{"compound": "LaSnH(131) surface", "space_group": "#63", "method": "r2SCAN", "E_vac − EF [eV]": 3.2}
{"compound": "NaY(SeO4)2", "space_group": "#82", "method": "r2SCAN", "mean atomic volume [Å3/atom]": 12}
{"compound": "ZrVO4", "space_group": "P2/c", "method": "r2SCANh", "magnetic moment per atom [μ_B/atom]": 0.0}
{"compound": "ordered Ta0.5Nb2.5C2", "space_group": "#12", "method": "r2SCAN+rVV10", "formation enthalpy [eV per atom]": -0.6}
{"compound": "Zr3N4", "space_group": "#62", "system": "Be interstitial (Be_{i})", "method": "r2SCAN", "remark": "may include the filling of a band", "binding energy of a single interstitial Be atom [eV]": -0.73}
{"compound": "MAX-phase Zr2InN(0001) surface", "method": "r2SCAN+rVV10", "surface energy [J/m²]": 2.1}
{"compound": "Ca8Mn8AlSi7O32", "space_group": "#1", "method": "HSE06", "remark": "the magnetic order is undecided", "maximum local magnetic moment [μ_B]": 4.28, "saturation magnetisation μ_0M_s [T]": 0.15, "energy of the lowest non-ferromagnetic order relative to the ferromagnetic state [meV per magnetic atom]": -7}
{"compound": "AuInSe2", "space_group": "I-42d", "system": "(101) surface", "method": "r2SCAN", "surface energy [J/m²]": 0.1}
{"compound": "Co4Cd", "space_group": "#87", "method": "r2SCAN", "theoretical density [g cm⁻³]": 9.10, "energy relative to competing phases [meV atom⁻¹]": 184, "cohesion energy [eV per atom]": 3.81, "electronic DOS g(EF) [per eV per atom]": 0.82}
{"compound": "Ba6YCr(BO3)6", "space_group": "#148", "method": "HSE06", "formation enthalpy [eV per atom]": -2.9}
{"compound": "Na3AuSe2(01-12) surface", "space_group": "#167", "method": "r2SCAN+rVV10", "surface energy [J/m²]": 0.5}
{"compound": "Gd6WO12", "space_group": "R-3", "system": "(0001) surface", "method": "r2SCAN", "surface energy [J/m²]": 0.8}
{"compound": "Zr4Ga2S", "space_group": "#12", "method": "r2SCAN", "shear modulus G [GPa]": 57, "E [GPa]": 149}
{"compound": "Na2VO3", "space_group": "C2/m", "method": "r2SCAN", "formation enthalpy [eV per atom]": -2.3}
{"compound": "SrO3", "space_group": "#41", "system": "He interstitial (He_{i})", "method": "r2SCAN", "remark": "in a cell of 16 atoms", "binding energy of a single interstitial He atom [eV]": -0.63, "partial atomic volume of a single added He atom [Å3]": 4.6}
{"compound": "La3CuSiS7", "space_group": "#173", "method": "r2SCAN+rVV10", "mean atomic volume [Å3/atom]": 22}
{"compound": "Pd6AuZn", "space_group": "#225", "method": "r2SCAN", "computed band-gap energy [eV]": 0.0}
{"compound": "Ti3InC2 MAX phase", "method": "PBEsol", "shear modulus G [GPa]": 121, "E [GPa]": 292}
{"compound": "Na2SnSe3(100) surface", "space_group": "#14", "method": "r2SCAN+rVV10", "electron affinity χ from a semilocal functional [eV]": 2.91, "semilocal ionisation potential IP = E_vac − EV [eV]": 4.79}
{"compound": "InGaTe3", "space_group": "#9", "method": "r2SCAN+rVV10", "formation enthalpy [eV per atom]": -0.4}
{"compound": "Ba2Mg3F10", "space_group": "C2/m", "system": "(100) surface", "method": "r2SCAN", "E_ads of CO (this calculation's functional) [eV]": -0.245, "bond length of adsorbed CO [Å]": 1.125}
{"compound": "UBr3F", "space_group": "#12", "method": "r2SCAN+D4", "shear modulus G [GPa]": 9, "E [GPa]": 21}
{"compound": "MgFeTi(PO4)3", "space_group": "#161", "method": "r2SCAN+U", "maximum local magnetic moment [μ_B]": 4.00, "saturation magnetisation μ_0M_s [T]": 0.00, "energy of the lowest non-ferromagnetic order relative to the ferromagnetic state [meV per magnetic atom]": -17}
{"compound": "InSb3F18", "space_group": "#165", "method": "r2SCAN", "K0 [GPa]": 14}